[CCSD(T)//ωB97X-D3(BJ)] dissociation of RuO4 into RuO3 and O in the gas phase (remark: not checked against measurements; some of this molecule's thresholds have a large triples correction): bond dissociation energy (BDE) at 0 K = 3.89 eV